DFT results

When monoclinic SnP4O11 in P21/c, #14 is calculated with r²SCAN, the E_f is -2.10 eV per atom.

When trigonal OsCoBaO6 in P312, #149 is calculated with r2SCAN+U, the E_f is -1.71 eV per atom.

We ran r2SCAN+U on trigonal BaNiP2O8 in P-3, #147 and found that its E_f is -2.29 eV per atom.

We ran r²SCAN on BaB2Se4 in I4/m and found that its E_f is -0.81 eV per atom.

We ran r2SCAN+rVV10 on NaPbErCl6 in P-31c and found that its E_f is -2.15 eV per atom.

We ran r2SCAN+rVV10 on orthorhombic Sn2NaCl5 in Pnnm, #58 and found that its E_f is -1.46 eV per atom.

When orthorhombic Pt2Mg5La in Immm, #71 is calculated with r²SCAN, the E_f is -0.67 eV per atom.

When monoclinic Ba2(ClO2)4·7H2O in C2/c, #15 is calculated with r2SCAN+rVV10, the E_f is -1.05 eV per atom.

When tetragonal AuBa2Sb in P4/mmm, #123 is calculated with r2SCAN+rVV10, the E_f is -1.00 eV per atom.

We ran r2SCAN+rVV10 on tetragonal La4PbSe3 in I4/mmm, #139 and found that its E_f is -1.92 eV per atom.

We ran r2SCAN+rVV10 on Ag3CuBr6 in P21/c and found that its E_f is -0.38 eV per atom.

When monoclinic InLa4 in P21/c, #14 is calculated with r²SCAN, the E_f is -0.26 eV per atom.